Calculated properties

At the PBE level, In3Al3Y2N8 (space group No. 166) (remark: doubtful: it includes the strain energy of another functional's geometry) shows a mixing enthalpy with respect to R-3m YIn3N4 and R-3m YAl3N4 of 73.42 meV atom⁻¹.

According to PBEsol, In2AlYN4 (space group No. 166) (remark: doubtful: the cell and its end members may not have kept one structure) has a mixing enthalpy with respect to R-3m YIn3N4 and R-3m YAl3N4 of 73.19 meV atom⁻¹.

According to PBE, InAl5Y2N8 (space group No. 166) (remark: doubtful: it includes the strain energy of another functional's geometry) has a mixing enthalpy with respect to R-3m YIn3N4 and R-3m YAl3N4 of 36.61 meV atom⁻¹.